With r²SCAN+rVV10, we obtain for an unsupported 8-cation-layer Hf0.5Zr0.5O2 (100) slab cleaved from the tetragonal P42/nmc phase (indexed on a 3.6 × 3.6 × 5.2 Å cell, Hf and Zr in alternate planes, bare) (remark: not checked against measurements; the film left that phase as it relaxed, and what it became depends on the search) an excess normal force per unit width per face along the 5.18 Å cell edge (positive in tension) of -7.04 N/m, an excess stress per surface transverse to the 5.18 Å cell edge (positive values tensile) of 9.75 N/m and an unsigned excess shear stress τ per film face along the cell's 5.18 Å side of 0.07 N/m.